Formula & Symmetry & Case & Functional & Remark & Vacuum work function [eV] \\
\hline
C$_2$MoU & #62 & (010) surface plane, d$_{slab}$ = 7.9 Å & SCAN+rVV10 & - & 3.50 \\
AgLa$_2$Ni$_2$ & #127 & (101) surface plane, d$_{slab}$ = 6.8 Å & r²SCAN & - & 2.64 \\
Hf5Se4 & I4/m & (110) surface, 14.6 Å film & GGA-PBEsol & - & 3.50 \\
HfNbSn & #139 & (001) surface plane, d$_{slab}$ = 22.7 Å & r²SCAN & - & 3.77 \\
Au$_2$Ga$_4$Sc$_3$ & #12 & (001) surface plane, d$_{slab}$ = 21.9 Å & r²SCAN & - & 4.12 \\
IrPtGe4 & - & (110) film, about 8 Å thick, with Co for the outermost Ir & GGA-PBEsol & - & 4.79 \\
In$_2$PtSc & #139 & (100) surface plane, d$_{slab}$ = 11.2 Å & r²SCAN & - & 4.04 \\
TiMo11 & Cmmm & (010) surface, 19.9 Å film & HSE & - & 4.62 \\
C$_2$Mn$_3$ & #167 & (0001) surface plane, d$_{slab}$ = 8.8 Å & LDA & - & 5.41 \\
Y2Pd2Al & P4/mbm & (101) surface, 11.7 Å film & SCAN+rVV10 & - & 3.27 \\
BPt & #164 & (11-20) surface plane, d$_{slab}$ = 7.7 Å & HSE & - & 5.20 \\
Ca$_3$In$_2$Mg$_2$ & - & (001)-cut slab, ≈10-Å-thick layer, indices in the ordered crystal's lattice basis & HSE & - & 2.48 \\
YRhSb & F-43m & (110) surface, 4.6 Å film & N12 & - & 3.07 \\
AgCa$_4$Pt$_3$ & #166 & (10-10) surface plane, d$_{slab}$ = 4.3 Å & r²SCAN & - & 2.75 \\
CoGaHfRh & #216 & (110) surface plane, d$_{slab}$ = 6.5 Å & r²SCAN & doubtful & 4.22 \\
CuGa$_2$Pd$_3$ & #123 & (110) surface plane, d$_{slab}$ = 8.9 Å & r²SCAN+SOC & - & 4.80 \\
Ni$_6$Ti$_7$ & #166 & (10-11) surface plane, d$_{slab}$ = 4.1 Å & GGA-PBEsol & - & 4.09 \\
AlMn$_2$ & #139 & (110) surface plane, d$_{slab}$ = 9.7 Å & rMS-RPBEl & - & 4.70 \\
HfSi$_3$Ta$_4$ & #140 & (101) surface plane, d$_{slab}$ = 6.8 Å & optB88-vdW & - & 3.81 \\
Nb$_2$PdTe$_6$ & - & iridium substitutional on niobium in a sheet, 1 out of 6 & BEEF-vdW & doubtful & 4.84 \\
CuNi & - & (001)-cut slab, about 12 Å thick, with manganese in place of the outermost copper & r²SCAN & - & 4.47 \\
FeMn$_2$ & #15 & (001) surface plane, d$_{slab}$ = 9.8 Å & r²SCAN+rVV10 & - & 5.08 \\
CaP$_2$Zr & #160 & (11-20) surface plane, d$_{slab}$ = 9.4 Å & SOGGA & - & 3.87 \\
In$_3$Ir & #62 & (110) surface plane, d$_{slab}$ = 8.3 Å & vdW-DF-C09 & - & 4.09 \\